DFT results

DFT-PBE predicts that TiCuAl<sub>4</sub> (010) (Amm2) (7.9 Å thick layer) has an E<sub>vac</sub> − E<sub>F</sub> of 4.12 eV.
MACE-MPA-0 (machine-learned potential) predicts that CuPt-ordered GaAs<sub>0.5</sub>Sb<sub>0.5</sub> (11-20) (10.4 Å thick layer) has an E<sub>surf</sub> of 0.45 J m-2.